r2SCAN+rVV10 gives tetragonal SrAuBi(001) surface (P4/nmm) an E_surf of 0.43 J/m2.
r2SCAN+D4 gives orthorhombic ThTeO₄ (Pbcn) a mean atomic volume of 13.8 Å³/atom.
r2SCAN+D4 gives monoclinic ordered AlSe₀.₅S₀.₅ (P2/m) a mean atomic volume of 23.6 Å³/atom.
r2SCAN+rVV10 predicts that rhombohedral CsScS₂ (R3̄m) has a mean atomic volume of 25.5 Å³/atom.
r2SCAN+rVV10 predicts that Ca4O3(OH)2 (P-3m1) has a density ρ of 3.02 g/cm³, an energy above the convex hull of competing phases of 11 meV per atom and an atomisation energy per atom of 5.24 eV atom⁻¹.
DFT-HSE06 predicts that monoclinic AgOF (P2₁/c) has a calculated bandgap of 1.21 eV.
HSE06, with the vacuum from r2SCAN+rVV10 gives tetragonal RbLiO(001) surface (P4/nmm) an ionization potential from the HSE06 hybrid functional of 1.48 eV and a depth of the HSE06 conduction band minimum below the vacuum level of -1.82 eV.
DFT-PBEsol predicts that cubic Mg₂Zn₁₁ (Pm3̄) has a net magnetization of 0.00 Bohr magnetons per atom.
r2SCAN+rVV10 predicts that WPt (Pmma) (no spin) has a mean atomic volume of 15.1 Å³/atom.
DFT-r2SCAN gives monoclinic La₂GdYO₆ (Pm) a maximum on-site magnetic moment of 6.84 Bohr magnetons, a Js of 0.00 T and an energy of the lowest non-ferromagnetic order relative to the ferromagnetic state of -0.9 meV per magnetic atom.
the study of a defect (r2SCAN+rVV10, against HSE06's band edges, with one trapped carrier's self-interaction removed) gives substitutional Te on the I site in rhombohedral NaSr₄N₂I₃ (R3̄m) a defect formation energy at mid-gap under the most favorable growth conditions of 0.96 eV, an acceptor PL peak energy of 1.99 eV and a classical energy barrier to non-radiative capture at the defect of 2.83 eV.
PBE spin-spin tensor predicts that the negatively charged NV center in cubic SiC with C at both a side site and a back site and strain components of +2%, +2% and 0% has a ZFS parameter D of 1893 MHz and a transverse zero-field splitting E of 868 MHz.
VASP (PBEsol with hybrid band edges) gives a crystal of GaP with magnesium doping of 10^19.3 per cm³, thermally annealed at 475 °C following 1000 °C growth at anion share 0.6 under hydrogen at 10^−1 bar a base-10 logarithm of the hole concentration per cm³ of 18.76, an acceptor depth of 0.0392 eV and a dopant supersaturation of 0.277 eV.
DFT-r2SCAN predicts that hexagonal Hf₄CS(101̄0) surface (P6₃/mmc) has an electron work function of 3.64 eV.
DFT-r2SCAN predicts that rhombohedral BaNi₁₂B₆(134̄1) surface (R3̄m) (NSP calculation) has an electron work function of 4.37 eV.
optB86b-vdW gives HgSn7F32 (P4/mmm) a formation energy from the elements of -2.26 eV atom⁻¹.
DFT-r2SCAN predicts that tetragonal CsYNi₄As₄(001) surface (P4/nmm) (another termination, nonmagnetic calculation) has an E_surf of 0.52 J/m2.
DFT-HSE06 gives triclinic RbLi₄Pb₂Cl₁₃ (P1) a calculated minimum direct band gap of 2.72 eV.
DFT-r2SCAN gives cubic PdSn₂ (Fm3̄m) a density ρ of 8.36 g/cm³, an energy above the convex hull of competing phases of -4 meV per atom, an atomisation energy per atom of 3.85 eV atom⁻¹ and a D(EF) of 0.35 per eV per atom.
DFT-HSE06 gives rhombohedral KAgF₂ (R3̄m) a calculated minimum direct band gap of 3.83 eV.
Our DFT code (PBEsol) gives BN: monolayer hexagonal BN with 1 O added, and 2 B and 1 N removed, structure eac2aa an E − E_start of 0.00 eV.
DFT-r2SCAN predicts that the (10-12) surface of BaAu2 (P6/mmm) has an E_surf of 0.65 J/m2.
Our DFT code (r2SCAN) predicts that a crystal of ZnTe grown at anion share 0.3 and a temperature of 1000 °C, with arsenic doping of 10^19.3 per cm³ has a base-10 logarithm of the hole concentration per cm³ of 19.30 and a dopant supersaturation of -0.620 eV.
DFT-r2SCAN gives monoclinic Gd₅P₇ (C2/m) a density ρ of 6.24 g/cm³, an energy above the convex hull of competing phases of 111 meV per atom, an atomisation energy per atom of 5.04 eV atom⁻¹ and a D(EF) of 0.24 per eV per atom.